Computed values

Calculations on Zr2Ti4GeAs2 (space group Amm2) (+3% biaxial strain in the (001) plane, other dimensions held) with DFT-PBEsol (remark: doubtful: the average over energy may be far from the value at the Fermi level itself, and can even change the other way) yield a density of states within about 0.2 eV of the Fermi energy of 0.544 states/eV per atom.